DFT results

NaO in Immm, (010) surface, 12.1 Å film by r2SCAN → ionization potential 4.03 eV
ZnBaOS in P3m1, No. 156, (11-20) surface plane, 4.0 Å film by HSE06 → ionization potential 4.99 eV
ZnMgSSe in P63mc, No. 186, (10-10) surface plane, 6.9 Å film by HSE06 → ionization potential 6.60 eV
TiCdNa2O4 in I-4, No. 82, (100) surface plane, 5.1 Å film by r2SCAN → ionization potential 5.25 eV
ordered CdSe0.5Te0.5 in I-42d, No. 122, (110) surface plane, 6.7 Å film by r2SCAN → ionization potential 5.67 eV
GaAl3PSb3 in R3m, (11-20) surface, 8.5 Å film by LDA → ionization potential 5.13 eV
SnFr2I4, (100)-oriented film, about 9 Å thick (on the ordered crystal's own axes), with Br for the outermost I by PBEsol → ionization potential 4.67 eV
MgBaO2 in Pnma, No. 62, (001) surface plane, 18.0 Å film by vdW-DF → ionization potential 4.44 eV
NaZnAsO4 in I-4, (100) surface, 12.8 Å film by LDA → ionization potential 6.93 eV
Ge2O3, Se_{O} center in a sheet, 1 in 18 by HSEsol (remark: doubtful) → ionization potential 6.36 eV
MgCd3Zn2S6, (10-10) film, about 12 Å thick ({11-20} on the underlying hexagonal axes) by PBEsol → ionization potential 6.18 eV
SrTeO4, (100)-oriented film, about 8 Å thick by HISS → ionization potential 8.41 eV
InCuSrS3 in P21/m, No. 11, (010) surface plane, 7.8 Å film by PBEsol → ionization potential 4.94 eV
beta-SrHN, (010) surface plane, 9.7 Å film by r2SCAN → ionization potential 2.84 eV
K2RbCl3 in Immm, No. 71, (010) surface plane, 6.4 Å film by LDA → ionization potential 6.32 eV
FeCa4O5 in I4/m, No. 87, (100) surface plane, 11.0 Å film by r2SCAN → ionization potential 1.68 eV